Calculations on an O atom (bonded to 3 In and 1 Ga; 2.98 Å from the defect) at an O vacancy (charge 0; the missing O was bonded to 1 In and 2 Ga; nearest metals Ga at 1.6 Å, Ga at 1.9 Å, In at 2.0 Å, Ga at 3.2 Å and In at 3.2 Å) in amorphous In-Ga oxide (In:Ga = 3:1) with DFT (r2SCAN) (remark: such values missed their lab check; a learned potential made the glass) yield a quadrupole coupling C_Q of ¹⁷O of -2.62 MHz and a field-gradient asymmetry η of 0.31. Calculations on the reaction [CO2]H* + RuO4 → [CO2]ORuO2(OH)* at a full inhibitor layer of HCOOH (bound by HCOOH + OH* → CHO2* + H2O; 4.1 per nm²) on OH-terminated amorphous SiO2 (4.1 OH nm⁻²) (1.45 nm² supercell, gas pressure 10 Pa) with transition-state theory on ωB97M-V//r²SCAN+rVV10 (remark: not checked against measurements; an unconfirmed saddle; one patch of a glass that a learned potential made; the slab has a lower form; with estimated vibrations) yield a log10 of the net rate per site in s⁻¹, ignoring competing reactions (150 °C) of -5.7, a log10 of the net rate per site in s⁻¹, ignoring competing reactions (250 °C) of -4.6 and a log10 of the net rate per site in s⁻¹, ignoring competing reactions (350 °C) of -3.9. Calculations on gaseous MoCl2(NH2) (name: amidodichloromolybdenum) with B2GP-PLYP-D3(BJ)//ωB97X-D3(BJ) (remark: not checked against measurements) yield a vertical ionization energy of 8.48 eV, an adiabatic ionization energy of 8.20 eV, a vertical electron affinity of 1.04 eV, an adiabatic electron affinity of 1.45 eV and an anion vertical detachment energy of 2.68 eV. Calculations on the reaction SiHI(g) → SiH(g) + I(g) with r²SCAN-D4//ωB97X-D3(BJ) (remark: not checked against measurements) yield a bond dissociation energy at 0 K of 3.04 eV. Calculations on the reaction in water of the H2F3⁻ anion with the silicon nitride model compound Si(NH2)2F-NHSiH3 to break the Si–N bond (3 extra explicit H2O, [etchant] = 1 M, associative pathway) with LC-ωPBE-D3(BJ)/SMD//B3LYP-D4 (remark: this method missed its lab check) yield a Gibbs energy of the third intermediate relative to the separated reactants (adduct, 25 °C) of -47.4 kJ/mol, a Gibbs energy of the fourth transition state relative to the separated reactants (2 H transfers, 25 °C) of -38.4 kJ/mol, a Gibbs energy of the fourth intermediate relative to the separated reactants (adduct, 25 °C) of -60.0 kJ/mol, a Gibbs energy of the fifth transition state relative to the separated reactants (2 H transfers, 25 °C) of -37.3 kJ/mol, a Gibbs energy of the fifth intermediate relative to the separated reactants (adduct, 25 °C) of -80.8 kJ/mol and a Gibbs energy of the sixth transition state relative to the separated reactants (Si-N breaks, 25 °C) of -33.0 kJ/mol. Calculations on a surface O atom (bonded to H, and to Si of the adsorbate; 2.0 Å above the adsorbate-free surface's top heavy atom) beside reacted SiH2I2 (split into HISi (on Ir and O), OH (with O from the slab, with no bond to the surface) and I (on Ir)) on Ir(111), with a quarter layer of O in fcc hollows (2×2) (coverage 0.98 per nm²) with r²SCAN on r²SCAN+rVV10 geometries (remark: other products may be lower) yield a Bader charge of O (ground state) of -1.45 e and a Bader charge of O (with the core hole, counting its charge) of -0.94 e. With PBE0-D3(BJ)//ωB97X-D3(BJ), we obtain for the gas-phase dissociation AlBr3(NCMe) → AlBr3 + MeCN (NCMe: acetonitrile) (remark: not checked against measurements) a bond dissociation energy at 0 K of 1.22 eV. With DFT (r2SCAN), we obtain for zirconium-doped wurtzite Al0.75Sc0.25N (12.5% of the cation sites) with 4.17% compensating cation vacancies (zero pressure, single Al28Sc12Zr6N48 SQS realization, uniform (no nucleation or domain walls) switching through the layered hexagonal structure) (remark: not checked against measurements) a switching barrier of 84.4 meV per formula unit, an energy of the reversed state relative to the start, with the dopants left in place of 27.5 meV per formula unit and a spontaneous polarization (half the charge switched along c) of 91.9 μC/cm². Calculations on Al on Ga's site next to a vacancy of Ga in beta-Ga2O3 (space group C2/m) (charge -1, spin 1, on the Ga site with 4 O at a mean 1.84 Å and the Ga site with 4 O at a mean 1.84 Å, about C2h symmetry, nucleus: Al with 6 O at 1.91 to 1.98 Å, part of the defect, 3.73 Å from the atom with the most spin) with hybrid DFT (HSE06) yield a quadrupole coupling eQVzz/h of ²⁷Al of 5.96 MHz, a field-gradient asymmetry η of 0.49 and a net spin on the atom (in its Voronoi cell) of 0.000 electrons. With rev-vdW-DF2, we obtain for MoO2(NH2)Cl/β-Mo2N(001) (mixed Mo/N termination) a N-H bond length within the adsorbate of 1.02 Å and a longest Mo-O bond length within the adsorbate of 1.86 Å. With DFT (r2SCAN), we obtain for an O atom (bonded to 2 In, 1 Ga and 1 Zn; 3.63 Å from the defect) at an O vacancy (charge 0; the missing O was bonded to 1 In, 1 Ga and 2 Zn; nearest metals In at 1.5 Å, Ga at 1.8 Å, Zn at 2.2 Å, Zn at 2.7 Å and Ga at 3.5 Å) in amorphous InGaZnO4 (cooled at 3 K/ps) (remark: such values missed their lab check; a learned potential made the glass; includes a lasting rearrangement of the glass) a quadrupole coupling C_Q of ¹⁷O of 3.85 MHz and a field-gradient asymmetry η of 0.16. Calculations on substitutional Au on the C site (Au_C) in 4H-SiC (polytype 4H, site C_h, q = +3, N_def = 1E20 cm^-3, carrier scattering excluded) with PBEsol (partly with r²SCAN force constants) + T-matrix and Boltzmann transport (remark: the same calculation in r2SCAN missed its lab check on dopants that give free carriers; the defect's scattering is probably a little low; from a small supercell, whose images affect the defect strongly) yield a lattice thermal conductivity at 300 K (perpendicular to c) of 127 W/(m K) and a lattice thermal conductivity at 300 K (along c) of 116 W/(m K). Calculations on the metathesis reaction MoF6 + SiH2I2 → MoF5I + SiH2FI in the gas phase with ωB97M-V//ωB97X-D3(BJ) (remark: not checked against measurements) yield an activation enthalpy at 298 K (from separated reactants, singlet path) of 94.9 kJ/mol. With r²SCAN+rVV10, we obtain for the reaction [C4H12NSi]* + Ru(tmm)(CO)3 → [C4H12NSi]Ru(tmm)(CO)2* + CO (Ru(tmm)(CO)3 = tricarbonyl(trimethylenemethane)ruthenium) at a full inhibitor layer of bis(dimethylamino)dimethylsilane (bound by SiMe2(NMe2)2 + H* → SiC4H12N* + C2H7N; 1.9 per nm²), less one molecule per cell, on disordered RuO2 layer on Ru(0001), with 3.8 OH per nm² (a model of ruthenium's native oxide) (A = 1.57 nm² per cell) (remark: not checked against measurements; one patch of a glass that a learned potential made; the separated products may be too high) a reaction energy (from the separated reactants to the separated products) of 1.03 eV. Calculations on the band of the bend of SiH bonded to Ge and two Si (2 modes per cell) at the reacting site after the step SiH3CH3(g) → SiH2CH3* + H* (at the two atoms of one dimer (bare Si and bare Ge)) on clean Si(001)-2×1 (2.4 nm² cell) with rev-vdW-DF2 (remark: not checked against measurements; the product may have lower forms) yield an infrared intensity (per cell, field normal to the surface) of 0.3 km/mol. With r²SCAN with a full core hole, we obtain for an O atom (neighbours In at 2.08 Å (which has 5 O), In at 2.11 Å (5 O), In at 2.19 Å (6 O)) in In2O3 in the amorphous phase (defect-free, melt-quenched sample 2, broadened by 1 eV, energy scale aligned to the experimental peak of ZnO) (remark: such values missed their lab check; a learned potential made the glass) an onset of the O K-edge absorption (where the cross-section reaches 0.25 Mb) of 530.92 eV, a centroid of the O K-edge absorption (over 528 to 548 eV) of 538.31 eV, a peak energy of the O K-edge absorption (1st of 5 peaks) of 532.7 eV, a peak energy of the O K-edge absorption (2nd of 5 peaks) of 535.3 eV, a peak energy of the O K-edge absorption (3rd of 5 peaks) of 536.8 eV and a peak energy of the O K-edge absorption (4th of 5 peaks) of 545.1 eV. Calculations on an Mo atom inserted into amorphous Nb2O5 (charge state q = +4, electron chemical potential at midgap, average over the cells' most stable sites) with HSE06 on r²SCAN geometries (remark: not checked against measurements; a learned potential made the glass; charge or spin leaves the guest in some cells) yield a solution energy (against a free Mo atom) of -9.58 eV. With ωB97M-V//ωB97X-D3(BJ), we obtain for gaseous Hf(SH)2⁻ (anion of: bis(sulfanyl)hafnium) a ground-state spin multiplicity of 2. With DFT-LDA, we obtain for SrZrO3 crystallizing in the ilmenite structure type (no external stress) (remark: not checked against measurements; the ilmenite-type cell's phonons weren't tested) an energy relative to the perovskite phase of 352.8 meV per formula unit. With r²SCAN+rVV10//rev-vdW-DF2, we obtain for SiHCl2(a) → SiCl2(a) + H(a) on the Cu(111) facet (remark: the same calculation in rev-vdW-DF2 missed its lab check) an activation barrier from the adsorbed reactant of 0.23 eV. With ωB97M-V//r²SCAN+rVV10, we obtain for SiMe3Cl adsorbed on hydroxylated monoclinic ZrO2(-111), with 4.5 bridging OH per nm² (coverage 0.75 per nm², reacted: split into SiC3H9 (on O) and Cl (on Zr), 1 Si-Cl bond opened) (remark: not checked against measurements; other products may be lower) a reactive adsorption energy from the gas (negative if exothermic) of -2.01 eV. Calculations on tetragonal (P42/nmc) ZrO2 with Ba on 3.12% of the cation sites and compensating vacancies on 1.56% of the O sites (clamped to the polar phase's (111) plane at -3% biaxial strain, in its own lowest orientation, one quasi-random Zr31BaO63 cell) with r²SCAN+rVV10 (remark: this method missed its lab check; the tetragonal cell is distorted, and is tetragonal only on average) yield a mean static permittivity (at fixed strain) of 38.8, a static permittivity normal to the film (at fixed strain, with its fourfold axis at about 55° to the film's normal) of 53.5, a lowest principal static permittivity (at fixed strain) of 18.2, a middle principal static permittivity (at fixed strain) of 31.4 and a highest principal static permittivity (at fixed strain) of 67.0. In experiments on CuF2 (P21/c), the formation enthalpy is -1.875 eV/atom (298 K). Calculations on monoclinic CuF2 with RPBE//rev-vdW-DF2 (remark: not checked against measurements; open d shells are described poorly without a U) yield an energy of formation of -1.4 eV/atom. Calculations on substitutional Be on the Hf site (Be_Hf) in monoclinic HfO2 (space group P21/c, monoclinic) (total magnetic moment 1 μB for q = -1 and 0 μB for q = -2) with hybrid DFT (HSE06) (remark: it has rearranged away from the named sites; one charge is never the lowest (negative U); from an extrapolated curve; such barriers missed their lab check, and real ones can be far lower) yield a Marcus capture barrier (electron capture at charge -1) of 2.27 eV. Calculations on the reaction Ni(CH2CHCH2)(CH2CHCH)* → Ni(CH2CHCH2)* + CH2CHCH* on Ni-terminated δ-Ni2Si(100) (axes b < a < c) with harmonic transition-state theory on rev-vdW-DF2 (remark: this method missed its lab check on barriers; the saddle has no imaginary mode on a rigid slab) yield a log10 of the forward rate constant in s⁻¹ (200 °C) of 8.1, a log10 of the forward rate constant in s⁻¹ (300 °C) of 8.9, a log10 of the forward rate constant in s⁻¹ (400 °C) of 9.5 and a log10 of the backward rate constant in s⁻¹ (300 °C, per site at unit coverages) of 9.3. Calculations on the reaction N-H* + MoOF4 → N-MoOF3* + HF on AlN(0001) with 75% of the surface Al atoms bearing NH2 and 25% bearing NH3 (1.00 nm² supercell, gas pressure 10 Pa) with transition-state theory on rev-vdW-DF2//r²SCAN+rVV10 (remark: this method missed its lab check on sticking probabilities; an unconfirmed saddle; includes a surface proton's move; other bonds change too; the polar slab has an unscreened field; the saddle may be that of another motion; with estimated vibrations) yield a Arrhenius activation energy of the reaction from the adsorbed state (250 °C) of 0.71 eV and a log10 of the rate constant of the reaction from the adsorbed state in s⁻¹ (250 °C) of 7.8. Calculations on an extra Ge atom in hydrogenated amorphous silicon carbonitride (SiCN:H) with 39% H (charge 0, mean over cells) with r²SCAN+rVV10 on r²SCAN geometries (remark: not checked against measurements; the glass is a bond-switching model; a lower path may be missing) yield a barrier to migrate 10 Å from its lowest site of 2.90 eV. Calculations on aqueous [PtCl3(OH)2(H2O)]⁻ (octahedral, singlet) with B3LYP-D4/C-PCM with no outer waters (remark: a species may have a lower form) yield a O-H bond length of the most positive H of 0.976 Å, a zero-point energy of 148.1 kJ/mol and a coordination number of Pt of 6. Calculations on the reaction SiHCH3* → SiCH3* + H* on W(110) with harmonic transition-state theory on RPBE//rev-vdW-DF2 yield a log10 of the forward rate constant in s⁻¹ (200 °C) of 13.0, a log10 of the forward rate constant in s⁻¹ (300 °C) of 13.0, a log10 of the forward rate constant in s⁻¹ (400 °C) of 13.0 and a log10 of the backward rate constant in s⁻¹ (300 °C, per site at unit coverages) of 9.2. Calculations on a shorted capacitor of polar (Pca21) Hf0.5Zr0.5O2 (001) between B-ended TiB2(0001) electrodes (8 cation planes thick, ordered alloy, AlB2-type TiB2 strained to fit the film, abrupt single-domain model, polarization counted from cubic fluorite, planes counted from the interface that the polarization points away from) with r²SCAN+rVV10 (remark: not checked against measurements) yield an out-of-plane polar cation-anion offset in cation plane 2 of 0.33 Å, an out-of-plane polar cation-anion offset in cation plane 3 of 0.34 Å, an out-of-plane polar cation-anion offset in cation plane 4 of 0.35 Å, an out-of-plane polar cation-anion offset in cation plane 5 of 0.35 Å, an out-of-plane polar cation-anion offset in cation plane 6 of 0.36 Å and an out-of-plane polar cation-anion offset in cation plane 7 of 0.35 Å. With B2GP-PLYP-D3(BJ)//ωB97X-D3(BJ), we obtain for gaseous FeBr (name: iron monobromide) (remark: not checked against measurements; a ground state's spin is unsure) a vertical ionization energy of 7.99 eV, an adiabatic ionization energy of 7.87 eV, a vertical electron affinity of 1.48 eV and an adiabatic electron affinity of 1.56 eV. Calculations on the aqueous Si–Ge oxidation reaction between H2O2 and the SiH2(OH)–GeH3 molecular cluster model of SiGe (3 additional explicit water molecules, 1 M etchant, stepwise oxidation) with LC-ωPBE-D3(BJ)/SMD//B3LYP-D4 (remark: this method missed its lab check; in ωB97M-V/SMD it lies below a neighboring minimum, so is no barrier from that side) yield a Gibbs energy of the first transition state relative to the separated reactants (Si-O forms and 2 H transfers, 25 °C) of 74.8 kJ/mol and a Gibbs energy of the second transition state relative to the separated reactants (2 H transfers, 25 °C) of 76.0 kJ/mol.